Computed values

optB88-vdW//rev-vdW-DF2 gives Mo((CH3)3CN)2(N(CH3)2)2 adsorbed on Mo(321) precovered with 9.0 NH per nm² (1.67 nm² cell) (remark: the same calculation in rev-vdW-DF2 missed its lab check on clean surfaces; the layer rearranges into a higher form than its reference, and a lower one may exist; it may split as it lands; an adsorbed state may be short-lived; the search may have missed a lower arrangement of the layer) a change in adsorbate binding energy from the clean surface (positive = weakened, negative = strengthened) of 2.29 eV.

transition-state theory on rev-vdW-DF2//r2SCAN+rVV10 gives the reaction O-H* + WF6 → O-WF5* + HF (first ligand exchange) on α-quartz SiO2(10-10) with 7.6 vicinal silanols per nm² (1.31 nm² cell) (remark: r2SCAN+rVV10 missed its lab check on barriers) a log10 of the reaction rate per free site in s⁻¹ from the gas at 1 Torr and 100 °C of -5.4, a log10 of the reaction rate per free site in s⁻¹ from the gas at 1 Torr and 200 °C of -4.2, a log10 of the reaction rate per free site in s⁻¹ from the gas at 1 Torr and 300 °C of -3.4, a log10 of the reaction rate per free site in s⁻¹ from the gas at 1 Torr and 400 °C of -2.8, a lg(k/s⁻¹), adsorbed state → TS, at 100 °C of 2.9 and a lg(k/s⁻¹), adsorbed state → TS, at 200 °C of 4.6.